Simulation summary

## O vacancy near the interface of amorphous SiO₂ on single-layer MoS₂, 5.1 Å deep in the a-SiO₂ layer measured from interface 1, bonded to 2 Si
r2SCAN+rVV10 results
remark: one site in one model; shallow levels aren't counted
stable charge across the gap of monolayer MoS2: 0.00 e